Simulation summary

Task: estimate the r2SCAN+rVV10 result for SrThAs₂ [No. 166].
Answer: hole mass (in the ab plane) 0.47 m_e and hole mass (along c) 0.81 m_e